Calculated properties

[HSE06+rVV10 on r2SCAN+rVV10 geometries] Au adatom on free-standing 1H-MoSe₂ monolayer with a MoSe_6 vacancy, one Mo removed with all six nearest Se (remark: the same calculation in r2SCAN+rVV10 missed its lab check; the empty opening is metastable): E_ads at the most favorable site, referenced to the isolated atom, positive for binding = 4.76 eV, energy relative to an adatom on the pristine sheet at its deepest site = -3.87 eV
[r2SCAN+rVV10] bare α-Al2O3(0001), ligand transfer O* + Hacac → O-H* + acac*, which hands acac to a top Al atom (originally bonded to 3 O), 1.37 nm² cell (remark: not checked against measurements): adsorption energy of the reactant in the initial state, negative when bound = -2.11 eV, product energy with respect to the separated reactants = -3.13 eV
[r2SCAN+rVV10] polar orthorhombic (Pca21) ZrO₂ with La on 3.12% of the cation sites and F on 1.56% of the anion sites, stress-free, one quasi-random Zr31LaO63F cell, single domain, axis 1 the long one and 3 along the polarization as counted from fluorite (remark: not checked against measurements): e33 = -1.73 C/m², e31 = -1.74 C/m², e32 = -1.86 C/m², e15 = -0.27 C/m², e24 = 0.74 C/m²
[r2SCAN+rVV10] bare Ru(10-10), reaction aniline → C6H6N* + H* (by C-H scission), 0.92 nm² cell (remark: r2SCAN+rVV10's magnetism here may be an artefact): C–H separation at the saddle point for the bond that breaks = 1.51 angstrom, lower bound on the imaginary frequency along the reaction coordinate at the transition state = 928 cm⁻¹, zero-point correction to the TS energy referenced to the separated reactants = -0.19 eV
[transition-state theory on r2SCAN+rVV10] bare Cu(111) surface, bis(ethylcyclopentadienyl)ruthenium adsorbed on a full inhibitor layer of pyrrole (bound by pyrrole → C4H4N* + ½ H2; 4.0 per nm²), less one molecule per cell,, 1.48 nm² cell (remark: not checked against measurements; with estimated vibrations): Arrhenius parameter Ea of molecular desorption at 250 °C = 1.00 eV, lg(A/s⁻¹) for desorption of the undissociated molecule, T = 250 °C = 18.2, log10 of the molecular desorption rate constant in s⁻¹ at 150 °C = 6.4, log10 of the molecular desorption rate constant in s⁻¹ at 250 °C = 8.7, log10 of the molecular desorption rate constant in s⁻¹ at 350 °C = 10.2
[HSE06 ΔSCF on r2SCAN+rVV10 geometries] monoclinic HfO₂(-111) hydroxylated to 2.3 bridged and 2.3 terminal OH groups/nm², C atom (bonded to 3 H and C) of intact adsorbed EtCOOH, coverage 0.76 per nm² (remark: its lab check passed, but had no case like this; at best metastable, as a reacted form is lower): C 1s XPS peak position on a binding-energy scale zeroed at the adsorbate-free surface's vacuum level and calibrated with one measured line = 290.41 eV
[ωB97M-V//ωB97X-D3(BJ)] gas-phase dissociation IrCp(CO)(NCMe)⁺ → IrCp(CO) + MeCN⁺, NCMe: acetonitrile (remark: not checked against measurements; a ground state's spin is unsure): energy of dissociation at 0 K = 7.50 eV
[CCSD(T)//PBE0-D3(BJ)] gas-phase reaction AlEt3 → AlHEt2 + C2H4 (remark: the same calculation in ωB97M-V missed its lab check): Δ‡H at 298 K (one step) = 125.9 kJ mol⁻¹
[scalar-relativistic PBE0] isolated He⁰–Os⁰ atom pair, lowest electronic state found, spin-unrestricted (remark: unlike r2SCAN's): 2M_S at R = 0.8 Å = 2, 2M_S at R = 0.9 Å = 2, 2M_S at R = 1 Å = 2, 2M_S at R = 1.1 Å = 2, 2M_S at R = 1.2 Å = 2
[r2SCAN+rVV10] amorphous Si2N2O, reaction Si-O + HF → Si-F + H-O of one molecule with one Si-O bond, at one 1.64 Å bond picked as typical, with the attacked Si bonded to 1 O and 3 N, and the leaving O to 2 Si at an angle of 114° to the bond, with the molecule beside it, before it reacts (remark: a learned potential made the glass): leaving-group distance d(Si–O_lg) at the attacked Si = 1.64 angstrom, internuclear distance r between the attacked silicon and the fluorine of the attacking molecule = 3.16 angstrom, F(molecule)–H(transferred) distance = 0.98 angstrom, leaving O–transferred H separation = 2.65 angstrom
[PBE0-D3(BJ) on r2SCAN+rVV10 geometries] Zr₂Al₂O₇ in non-crystalline form, reaction Al-O + H2O → Al-OH + H-O of one molecule with one Al-O bond, at one 1.81 Å bond picked for a low transition state, with the attacked Al bonded to 5 O, and the leaving O to 1 Al and 2 Zr at angles of 101° and 125° to the bond (remark: the same calculation in r2SCAN+rVV10 missed its lab check on reaction energies; a learned potential made the glass; other bonds change too; the search is unsure in glasses with a metal; the attacked bond doesn't fully break): energy change on reaction, starting from the free gas and the gas-free glass (negative when favoured) = -0.18 eV
[r2SCAN+rVV10] amorphous SiO₂ with 4.1 OH groups/nm², Si atom (in C3H9OSi; bonded to O and 2 C, and to O of the surface) of the adsorbed product of the step O-H* + SiMe3(OMe) → O-SiMe2(OMe)* + CH4, coverage 0.69 per nm² (remark: one small patch, and a learned potential made the glass; the surface is metastable, as it has a lower form; the product may have lower forms): Si-O bond distance = 1.67 angstrom, Si-C bond length (min) = 1.84 angstrom, longest Si–C bond length = 1.85 angstrom, r(Si_ads–O_surf) = 1.64 angstrom, height z (z = 0 at the top heavy atom of the adsorbate-free surface) = 0.8 angstrom